Simulation summary

Within r2SCAN+SOC, holes in O8SeTe3 (space group P-1, No. 2) is found to have a Seebeck coefficient at 900 K (doping 1e+18 per cm³) of 766 μV/K, a Seebeck coefficient at 900 K (doping 1e+19 per cm³) of 568 μV/K, a Seebeck coefficient at 900 K (doping 1e+20 per cm³) of 369 μV/K and a Seebeck coefficient at 900 K (doping 1e+21 per cm³) of 172 μV/K.

Holes in K2MoO4 (potassium molybdate(VI)) (space group C2/m, No. 12) was studied in r2SCAN+SOC, where its Seebeck coefficient at 900 K (doping 1e+18 per cm³) equals 804 μV/K, its Seebeck coefficient at 900 K (doping 1e+19 per cm³) equals 606 μV/K, its Seebeck coefficient at 900 K (doping 1e+20 per cm³) equals 408 μV/K and its Seebeck coefficient at 900 K (doping 1e+21 per cm³) equals 216 μV/K.

Within r2SCAN+SOC, electrons in Sr3Ti2O5F4 (space group I4/mmm) is found to have a Seebeck coefficient at 900 K (doping 1e+18 per cm³) of -746 μV/K, a Seebeck coefficient at 900 K (doping 1e+19 per cm³) of -549 μV/K, a Seebeck coefficient at 900 K (doping 1e+20 per cm³) of -357 μV/K and a Seebeck coefficient at 900 K (doping 1e+21 per cm³) of -192 μV/K.

Within r2SCAN+SOC, holes in Ba2Ca2SSb2 (space group I4/mmm, No. 139) (remark: The undoped crystal's own electrons and holes change the coefficient by 10 μV/K or more up to 10¹⁹ per cm³ at 900 K, and the second set's often at heavier doping and lower temperature too. Those values hang on the gap, and on giving electrons and holes the same relaxation time. r2SCAN usually makes a gap too narrow. HSE06 gives these bands a gap of 0.88 eV) is found to have a Seebeck coefficient at 900 K (doping 1e+18 per cm³) of 211 μV/K, a Seebeck coefficient at 900 K (doping 1e+19 per cm³) of 403 μV/K, a Seebeck coefficient at 900 K (doping 1e+20 per cm³) of 224 μV/K and a Seebeck coefficient at 900 K (doping 1e+21 per cm³) of 75 μV/K.

Within HSE06+SOC, holes in AsBCa3O3 (space group P63/mmc, No. 194) is found to have a Seebeck coefficient at 900 K (doping 1e+18 per cm³) of 819 μV/K, a Seebeck coefficient at 900 K (doping 1e+19 per cm³) of 621 μV/K, a Seebeck coefficient at 900 K (doping 1e+20 per cm³) of 425 μV/K and a Seebeck coefficient at 900 K (doping 1e+21 per cm³) of 240 μV/K.

Electrons in ZnInAlTeSe3 (space group P1) was studied in r2SCAN+SOC, where its Seebeck coefficient at 900 K (doping 1e+18 per cm³) equals -475 μV/K, its Seebeck coefficient at 900 K (doping 1e+19 per cm³) equals -287 μV/K, its Seebeck coefficient at 900 K (doping 1e+20 per cm³) equals -161 μV/K and its Seebeck coefficient at 900 K (doping 1e+21 per cm³) equals -95 μV/K.

Within r2SCAN+SOC, n-type carriers in CaFe2O4-type magnesium aluminum oxide is found to have a Seebeck coefficient at 900 K (doping 1e+18 per cm³) of -517 μV/K, a Seebeck coefficient at 900 K (doping 1e+19 per cm³) of -321 μV/K and a Seebeck coefficient at 900 K (doping 1e+20 per cm³) of -142 μV/K.

Holes in N3TaZn2 (space group Cmc21, No. 36) was studied in HSE06+SOC, where its Seebeck coefficient at 900 K (doping 1e+18 per cm³) equals 761 μV/K, its Seebeck coefficient at 900 K (doping 1e+19 per cm³) equals 563 μV/K, its Seebeck coefficient at 900 K (doping 1e+20 per cm³) equals 366 μV/K and its Seebeck coefficient at 900 K (doping 1e+21 per cm³) equals 179 μV/K.

N-type carriers in F6SnTi (space group C2/c, No. 15) was studied in HSE06+SOC (remark: The electrons are so heavy that they may hop rather than move in bands, which the calculation assumes), where its Seebeck coefficient at 900 K (doping 1e+18 per cm³) equals -892 μV/K, its Seebeck coefficient at 900 K (doping 1e+19 per cm³) equals -694 μV/K, its Seebeck coefficient at 900 K (doping 1e+20 per cm³) equals -496 μV/K and its Seebeck coefficient at 900 K (doping 1e+21 per cm³) equals -298 μV/K.

Holes in S6ScY3 (space group P21/m, No. 11) was studied in r2SCAN+SOC, where its Seebeck coefficient at 900 K (doping 1e+18 per cm³) equals 614 μV/K, its Seebeck coefficient at 900 K (doping 1e+19 per cm³) equals 418 μV/K, its Seebeck coefficient at 900 K (doping 1e+20 per cm³) equals 223 μV/K and its Seebeck coefficient at 900 K (doping 1e+21 per cm³) equals 62 μV/K.

Holes in chalcopyrite BeGeN2 was studied in HSE06+SOC, where its Seebeck coefficient at 900 K (doping 1e+18 per cm³) equals 765 μV/K, its Seebeck coefficient at 900 K (doping 1e+19 per cm³) equals 567 μV/K, its Seebeck coefficient at 900 K (doping 1e+20 per cm³) equals 370 μV/K and its Seebeck coefficient at 900 K (doping 1e+21 per cm³) equals 184 μV/K.

Within r2SCAN+SOC, n-type carriers in AgAl5Se8 (space group P-42m, No. 111) is found to have a Seebeck coefficient at 900 K (doping 1e+18 per cm³) of -610 μV/K, a Seebeck coefficient at 900 K (doping 1e+19 per cm³) of -415 μV/K, a Seebeck coefficient at 900 K (doping 1e+20 per cm³) of -238 μV/K and a Seebeck coefficient at 900 K (doping 1e+21 per cm³) of -110 μV/K.

N-type carriers in tilasite (AsCaFMgO4) was studied in HSE06+SOC, where its Seebeck coefficient at 900 K (doping 1e+18 per cm³) equals -541 μV/K, its Seebeck coefficient at 900 K (doping 1e+19 per cm³) equals -344 μV/K and its Seebeck coefficient at 900 K (doping 1e+20 per cm³) equals -162 μV/K.

Within r2SCAN+SOC, electrons in MgGa2SnAs4 (space group I-42m) is found to have a Seebeck coefficient at 900 K (doping 1e+18 per cm³) of -347 μV/K, a Seebeck coefficient at 900 K (doping 1e+19 per cm³) of -201 μV/K and a Seebeck coefficient at 900 K (doping 1e+20 per cm³) of -136 μV/K.

Within r2SCAN+SOC, holes in Ba8SrB6N12 (space group Pm-3m) is found to have a Seebeck coefficient at 900 K (doping 1e+18 per cm³) of 793 μV/K, a Seebeck coefficient at 900 K (doping 1e+19 per cm³) of 595 μV/K, a Seebeck coefficient at 900 K (doping 1e+20 per cm³) of 397 μV/K and a Seebeck coefficient at 900 K (doping 1e+21 per cm³) of 205 μV/K.

Within r2SCAN+SOC, holes in Ag2ZnGeS4 (space group Pmn21) (remark: The undoped crystal's own electrons and holes change the coefficient by 10 μV/K or more up to 10¹⁸ per cm³ at 900 K, and the second set's often at heavier doping and lower temperature too. Those values hang on the gap, and on giving electrons and holes the same relaxation time. r2SCAN usually makes a gap too narrow. HSE06 gives these bands a gap of 1.89 eV) is found to have a Seebeck coefficient at 900 K (doping 1e+18 per cm³) of 709 μV/K, a Seebeck coefficient at 900 K (doping 1e+19 per cm³) of 522 μV/K, a Seebeck coefficient at 900 K (doping 1e+20 per cm³) of 327 μV/K and a Seebeck coefficient at 900 K (doping 1e+21 per cm³) of 149 μV/K.

Within HSE06+SOC, holes in SbSeI (space group Pnma) is found to have a Seebeck coefficient at 900 K (doping 1e+18 per cm³) of 786 μV/K, a Seebeck coefficient at 900 K (doping 1e+19 per cm³) of 588 μV/K, a Seebeck coefficient at 900 K (doping 1e+20 per cm³) of 390 μV/K and a Seebeck coefficient at 900 K (doping 1e+21 per cm³) of 194 μV/K.

Within r2SCAN+SOC, electrons in Ba2ZnSi2O7 (space group C2/c) is found to have a Seebeck coefficient at 900 K (doping 1e+18 per cm³) of -529 μV/K, a Seebeck coefficient at 900 K (doping 1e+19 per cm³) of -333 μV/K and a Seebeck coefficient at 900 K (doping 1e+20 per cm³) of -152 μV/K.

Within HSE06+SOC, n-type carriers in CoPSb (space group P21/c, No. 14) is found to have a Seebeck coefficient at 900 K (doping 1e+18 per cm³) of 89 μV/K, a Seebeck coefficient at 900 K (doping 1e+19 per cm³) of 25 μV/K, a Seebeck coefficient at 900 K (doping 1e+20 per cm³) of -263 μV/K and a Seebeck coefficient at 900 K (doping 1e+21 per cm³) of -164 μV/K.

Within r2SCAN+SOC, electrons in SrMg2CrN4 (space group Pmn21) is found to have a Seebeck coefficient at 900 K (doping 1e+18 per cm³) of -838 μV/K, a Seebeck coefficient at 900 K (doping 1e+19 per cm³) of -640 μV/K, a Seebeck coefficient at 900 K (doping 1e+20 per cm³) of -441 μV/K and a Seebeck coefficient at 900 K (doping 1e+21 per cm³) of -244 μV/K.

Within HSE06+SOC, holes in CdSe (cadmium selenide) (space group R3m, No. 160) is found to have a Seebeck coefficient at 900 K (doping 1e+18 per cm³) of 658 μV/K, a Seebeck coefficient at 900 K (doping 1e+19 per cm³) of 461 μV/K, a Seebeck coefficient at 900 K (doping 1e+20 per cm³) of 268 μV/K and a Seebeck coefficient at 900 K (doping 1e+21 per cm³) of 111 μV/K.

N-type carriers in NdOBr (neodymium oxybromide) (space group P4/nmm, No. 129) was studied in r2SCAN+SOC, where its Seebeck coefficient at 900 K (doping 1e+18 per cm³) equals -812 μV/K, its Seebeck coefficient at 900 K (doping 1e+19 per cm³) equals -613 μV/K, its Seebeck coefficient at 900 K (doping 1e+20 per cm³) equals -415 μV/K and its Seebeck coefficient at 900 K (doping 1e+21 per cm³) equals -222 μV/K.

Within r2SCAN+SOC, n-type carriers in PZn (space group Pbca, No. 61) (remark: The undoped crystal's own electrons and holes change the coefficient by 10 μV/K or more up to 10¹⁸ per cm³ at 900 K, and the second set's often at heavier doping and lower temperature too. Those values hang on the gap, and on giving electrons and holes the same relaxation time. r2SCAN usually makes a gap too narrow. HSE06 gives these bands a gap of 1.41 eV) is found to have a Seebeck coefficient at 900 K (doping 1e+18 per cm³) of -651 μV/K, a Seebeck coefficient at 900 K (doping 1e+19 per cm³) of -489 μV/K, a Seebeck coefficient at 900 K (doping 1e+20 per cm³) of -295 μV/K and a Seebeck coefficient at 900 K (doping 1e+21 per cm³) of -127 μV/K.

Within r2SCAN+SOC, n-type carriers in GaTe3Y (space group Ama2, No. 40) (remark: The undoped crystal's own electrons and holes change the coefficient by 10 μV/K or more up to 10¹⁸ per cm³ at 600 K and up to 10¹⁹ at 900 K, and the second set's often at heavier doping and lower temperature too. Those values hang on the gap, and on giving electrons and holes the same relaxation time. r2SCAN usually makes a gap too narrow. HSE06 gives these bands a gap of 0.84 eV) is found to have a Seebeck coefficient at 900 K (doping 1e+18 per cm³) of -194 μV/K, a Seebeck coefficient at 900 K (doping 1e+19 per cm³) of -322 μV/K, a Seebeck coefficient at 900 K (doping 1e+20 per cm³) of -182 μV/K and a Seebeck coefficient at 900 K (doping 1e+21 per cm³) of -81 μV/K.